Y3Au2In [P4/mmm, tetragonal], (100)-plane biaxial strain: +2% by MS-B86bl -> DOS near E_F (about ±0.2 eV) 0.600 states/eV per atom, elastic strain energy 6.426 meV atom⁻¹, average in-plane stress (σ_xx + σ_yy)/2 (tensile > 0) 2.088 GPa
Hf3ZrN4 [P4/mmm, tetragonal] by rev-vdW-DF2 -> DOS near E_F (about ±0.2 eV) 0.297 states/eV per atom
Pd4AuIn [C2/m, monoclinic], external pressure of 3 GPa by DFT (r2SCAN) -> DOS near E_F (about ±0.2 eV) 0.398 states/eV per atom
Sn2AsSe [R-3m, rhombohedral] by DFT (LDA) -> DOS near E_F (about ±0.2 eV) 0.537 states/eV per atom, Fermi velocity averaged over the Fermi surface 7.025 10⁵ m/s
Pb2CdSnTe4 [P4mm, tetragonal], (110)-plane biaxial strain: -1.6% by hybrid DFT (HSE06) -> DOS near E_F (about ±0.2 eV) 0.047 states/eV per atom, elastic strain energy 6.423 meV atom⁻¹, average in-plane stress (σ_xx + σ_yy)/2 (tensile > 0) -2.068 GPa
Hf2TaSe4Te2 [P3m1, trigonal], +0.5% axial strain in the [1-100] direction by DFT (LDA) -> DOS near E_F (about ±0.2 eV) 0.396 states/eV per atom
BaAlAgGe2 [I-4m2] by r2SCAN+D3(BJ) -> DOS near E_F (about ±0.2 eV) 0.263 states/eV per atom
AgPdIn2Bi2 [F222, orthorhombic] by MS0 -> DOS near E_F (about ±0.2 eV) 0.394 states/eV per atom
Ga3AsBi2 [I-4m2, tetragonal], in the unit cell of Ga3AsSb2 by hybrid DFT (HSE06) -> DOS near E_F (about ±0.2 eV) 0.009 states/eV per atom
Ti5Pt3 [Cmmm, orthorhombic] by DFT (PBEsol) -> DOS near E_F (about ±0.2 eV) 1.277 states/eV per atom
NbVFe [Imma, orthorhombic] by DFT (r2SCAN) -> DOS near E_F (about ±0.2 eV) 1.115 states/eV per atom
WRh3 [P63/mmc, hexagonal] by optB88-vdW -> DOS near E_F (about ±0.2 eV) 0.768 states/eV per atom
Mo2RuNi [Pmmm] by BLYP -> DOS near E_F (about ±0.2 eV) 1.020 states/eV per atom, Fermi velocity averaged over the Fermi surface 3.388 10⁵ m/s, energy relative to the P4/mmm phase 37.36 meV atom⁻¹
VMoPd [P4/nmm, tetragonal] by rMS-RPBEl -> DOS near E_F (about ±0.2 eV) 0.844 states/eV per atom
YRuSi [P4/nmm, tetragonal], in the unit cell of YFeSi by DFT (PBEsol) -> DOS near E_F (about ±0.2 eV) 0.769 states/eV per atom
FePb2 [P42/mnm, tetragonal] by DFT (r2SCAN) (remark: not the ground state) -> DOS near E_F (about ±0.2 eV) 0.506 states/eV per atom, degree of spin polarisation around E_F -14.98 %, maximum local spin moment 2.861 μB
TaAlB4 [P6/mmm, hexagonal] by rVV10 -> DOS near E_F (about ±0.2 eV) 0.131 states/eV per atom
Mo2S3Te [P3m1, trigonal] by hybrid DFT (HSE06) -> DOS near E_F (about ±0.2 eV) 0.199 states/eV per atom
Mo3Rh [Pm-3n, cubic], in the unit cell of Nb3Rh by r2SCAN+SOC -> DOS near E_F (about ±0.2 eV) 1.413 states/eV per atom
Co3Al2Ge2 [Immm, orthorhombic], (100)-plane biaxial strain: -0.5% by hybrid DFT (HSE06) -> DOS near E_F (about ±0.2 eV) 0.279 states/eV per atom, elastic strain energy 0.639 meV atom⁻¹, average in-plane stress (σ_xx + σ_yy)/2 (tensile > 0) -1.511 GPa
CuAl2-type Ta2Ni [I4/mcm, tetragonal] by DFT (PBEsol) -> DOS near E_F (about ±0.2 eV) 0.988 states/eV per atom, intraband plasma frequency ω_p (isotropic average) 3.959 eV, free-carrier plasma energy in the ab plane 3.726 eV, unscreened plasma frequency along c 4.388 eV, directionally averaged resistivity–mean free path product 9.997 10⁻¹⁶ Ω m², ρλ perpendicular to the c-axis 11.13 10⁻¹⁶ Ω m²
Mo5W3 [P4/mmm, tetragonal] by DFT (r2SCAN) -> DOS near E_F (about ±0.2 eV) 0.458 states/eV per atom
ScZr3Al2 [P-4m2] by DFT (PBEsol) -> DOS near E_F (about ±0.2 eV) 0.839 states/eV per atom, intraband plasma frequency ω_p (isotropic average) 2.932 eV, free-carrier plasma energy in the ab plane 3.093 eV, unscreened plasma frequency along c 2.581 eV, directionally averaged resistivity–mean free path product 18.14 10⁻¹⁶ Ω m², ρλ perpendicular to the c-axis 15.98 10⁻¹⁶ Ω m²
Fe6ZnGe [P4/mmm] by hybrid DFT (HSE06) (remark: doubtful: it relaxed to a cell whose proportions differ from the given one's by over 8%) -> DOS near E_F (about ±0.2 eV) 0.404 states/eV per atom, degree of spin polarisation around E_F -30.87 %, maximum local spin moment 3.075 μB